r2SCAN with HSE06 band edges predicts that a lanthanum-on-vanadium antisite in monoclinic LaV3O9 [No. 11] (site 2e at 0.74 0.25 0.35) has a zero-phonon line for electron capture in charge state -1 of 2.25 eV, a Franck-Condon shift dFC for capture of an electron by a center of charge -1 of 1.24 eV, a mean energy of the phonons coupled to electron capture by a center of charge -1 of 29 meV, a lower limit of the Huang-Rhys parameter for electron capture at q = -1 of 42.6, a classical electron capture barrier ΔEb (initial charge -1) of 0.21 eV and a peak emission energy Eem for electron capture at charge -1 (if radiative) of 1.01 eV.
r2SCAN+rVV10 with HSE06 band edges gives the nitrogen vacancy in triclinic C10H6N2O4 [No. 2] (site 2i at 0.42 0.03 0.19, in equilibrium with the phases into which the crystal would decompose) a formation energy in the +1 charge state with the Fermi level at the valence band maximum of 1.00 eV, a formation energy in the 0 charge state with the Fermi level at the valence band maximum of 1.11 eV and a formation energy in the -1 charge state with the Fermi level at the valence band maximum of 3.47 eV.
r2SCAN+rVV10 with HSE06 band edges predicts that a selenium atom occupying a phosphorus lattice site in orthorhombic silicon monophosphide (site 4a at 0 0.0 0.64) (remark: further charges may be stable) has a photoluminescence linewidth at 300 K for recombination of a valence-band hole with the defect in charge state -1 of 0.50 eV.
r2SCAN meta-GGA gives a monoclinic SrTaF7(10-1) slab [No. 11] (top layer F, then 2 F, from the bulk band edges) an E_vac − E_CBM of 3.69 eV.
HSE06 hybrid DFT predicts that a cubic RuSeS(110) slab [No. 198] (top layer S, then Ru2SeS, from the bulk band edges) has an E_vac − E_CBM of 4.45 eV.
r2SCAN with HSE06 band edges gives a nickel atom occupying a zinc lattice site in tetragonal ZnBeSi2N4 [No. 82] (in the growth that favours it most) a formation energy in the +1 charge state with the Fermi level at the valence band maximum of 0.09 eV, a formation energy in the 0 charge state with the Fermi level at the valence band maximum of 1.69 eV, a formation energy in the -1 charge state with the Fermi level at the valence band maximum of 5.33 eV and a formation energy in the -2 charge state with the Fermi level at the valence band maximum of 10.19 eV.
HSE06 hybrid DFT predicts that diffusion of interstitial aluminum in monoclinic hafnium dioxide (q=+3) (remark: this method missed its lab check) has a migration barrier in the (1 0 0) plane of 2.49 eV.
r2SCAN with HSE06 band edges gives a nitrogen atom occupying an oxygen lattice site in triclinic ordered PbZr0.75Ti0.25O3 [No. 1] (site 1a at 0.03 0.38 0.02, in the growth that favours it most) (remark: further charges may be stable) an energy of defect formation with the Fermi level at the gap centre of 2.57 eV.
r2SCAN with HSE06 band edges gives Na on Pd's site in Na2PdP2O7 [C2/c] (remark: further charges may be stable) an unpaired-spin count for q = 0 of 1 and an unpaired-spin count for q = -1 of 0.00.
HSE06 hybrid DFT predicts that a monoclinic Gd4Al4O11(100) slab [No. 6] (top layer 2 O, then O, Gd2Al2, O, 2 O, 2 O and O, from the bulk band edges) has an E_vac − E_CBM of 1.18 eV.
r2SCAN meta-GGA predicts that a monoclinic NaAuS4O14(10-1) slab [No. 14] (top layer a half layer of O, then O, S, 2 O, a half layer of O, S, a half layer of O, O, O, NaAu, O, S, O, O, 2 O, a half layer of O and S, from the bulk band edges) has an E_vac − E_CBM of 6.84 eV.
r2SCAN with HSE06 band edges predicts that a lithium atom occupying a strontium lattice site in orthorhombic strontium scandate (SrSc2O4) [No. 62] has a zero-phonon line for electron capture in charge state 0 of 4.50 eV, a Franck-Condon shift dFC for capture of an electron by a center of charge 0 of 1.06 eV, a mean energy of the phonons coupled to electron capture by a center of charge 0 of 57 meV, a lower limit of the Huang-Rhys parameter for electron capture at q = 0 of 18.6, a classical electron capture barrier ΔEb (initial charge 0) of 2.80 eV and a peak emission energy Eem for electron capture at charge 0 (if radiative) of 3.44 eV.